{"compound": "a parallel bilayer of WSe2 midway between AbA BcB and AbA CaC stacking", "system": "under a vertical pressure of 2 GPa, sites lettered from the bottom, anions in capitals", "method": "LDA", "remark": "not checked against measurements", "energy (enthalpy) difference with respect to the AbA BcB configuration [meV per unit cell]": 33.55, "interlayer separation measured between the facing planes of atoms [angstrom]": 3.003}
{"compound": "third intermediate in the aqueous cleavage of the Si-N bond of Si(NH2)3-NHSiH3 (a cluster model of silicon nitride) by water", "system": "3 further explicit waters, in pure water, associative path; at this point: adduct", "method": "B3LYP-D4/C-PCM", "length of the Si–N bond to the leaving group [angstrom]": 2.056, "d(Si–O) of the new bond [angstrom]": 1.611, "angle between the newly bound group and the leaving group at the reaction center [degrees]": 90}
{"compound": "N on O's site in amorphous InGaZnO4 of low density (5.53 g/cm³)", "system": "mean over sites", "method": "r²SCAN", "remark": "a learned potential made the glass; not checked against measurements, and a related check on crystals missed; the sites that gave a value needn't be typical", "V_O filling energy per ½N₂ (charge 0 vacant, -1 occupied, εF at the CBM, negative if energy is released) [eV]": 0.54, "V_O filling energy per ½N₂ (charge +2 vacant, -1 occupied, εF at the CBM, negative if energy is released) [eV]": 0.62}
{"compound": "single Y atom on freestanding monolayer 1H-MoS₂ with a V_Mo defect", "method": "HSE06+rVV10 on r²SCAN+rVV10 geometries", "remark": "the same calculation in r2SCAN+rVV10 missed its lab check", "binding strength at the deepest site, measured from the isolated atom (positive if bound) [eV]": 11.78, "ETS (through-sheet penetration, free atom = 0) [eV]": -8.04, "relative energy of the deepest site (zero: adatom on pristine sheet) [eV]": -9.19, "energy of the penetration transition state referenced to the adatom on the pristine sheet [eV]": -5.45}
{"compound": "H-passivated Si(001)-(2×1)", "system": "reaction SnCl4(g) + H* → SnCl3* + HCl(g) (exchange with a surface group; the two bonds swap partners) at a surface Ge atom next to Si, in-plane supercell area 2.36 nm²", "method": "ωB97M-V//r²SCAN+rVV10", "remark": "not checked against measurements; a lower path may exist", "activation energy with respect to the adsorbed reactant [eV]": 1.61, "transition state energy with respect to the isolated reactants [eV]": 1.13, "barrier for the back reaction of the adsorbed products [eV]": 1.97, "overall kinetic barrier for reaction and desorption (largest cumulative climb between any state and a later one) [eV]": 1.61}
{"compound": "clean TiN(100) surface", "system": "reaction Ru(tmm)(CO)3 → Ru(tmm)(CO)2* + CO* (Ru(tmm)(CO)3 = tricarbonyl(trimethylenemethane)ruthenium) at a full inhibitor layer of ethanethiol (bound by EtSH → C2H5S* + ½ H2; 5.0 per nm²), A = 1.78 nm², P = 10 Pa", "method": "transition-state theory on r²SCAN+rVV10", "remark": "not checked against measurements; a higher saddle may lie on the way; from a constrained structure, not a true saddle; its electronic state is in doubt; with estimated vibrations", "log10 of the prefactor of the reaction from the adsorbed state in s⁻¹ at 250 °C": 11.3, "log10 of the rate constant from the adsorbed state in s⁻¹ at 250 °C": -5.9}
{"compound": "hexagonal ZnLi₂Ge", "space_group": "#194", "system": "r2SCAN lattice parameters and atomic positions", "method": "HSE06", "areal ballistic conductance for transport normal to the (0001) plane [×10¹⁵ S/m²]": 0.0604, "areal ballistic conductance for transport normal to the (101̄0) plane [×10¹⁵ S/m²]": 0.161, "areal ballistic conductance for transport normal to the (112̄0) plane [×10¹⁵ S/m²]": 0.161, "areal ballistic conductance for transport normal to the (101̄1) plane [×10¹⁵ S/m²]": 0.151}
{"compound": "zinc blende GaP", "space_group": "#216", "system": "gallium-site copper (Cu_{Ga}), ground-state structure at each charge state q", "method": "HSE06", "remark": "not checked against measurements", "(0/-1) charge transition level above the VBM at -1.5% hydrostatic volume change [eV]": 0.280, "(0/-1) charge transition level above the VBM at +1.5% hydrostatic volume change [eV]": 0.284, "charge transition level ε(0/-1) relative to the VBM at -2% biaxial strain in the (001) plane, most favorable defect orientation [eV]": 0.277, "charge transition level ε(0/-1) relative to the VBM at +2% biaxial strain in the (001) plane, most favorable defect orientation [eV]": 0.096, "ε(0/-1) − E_VBM for the lowest-energy orientation under [110] uniaxial stress at -1% strain [eV]": 0.199, "ε(0/-1) − E_VBM for the lowest-energy orientation under [110] uniaxial stress at +1% strain [eV]": 0.267}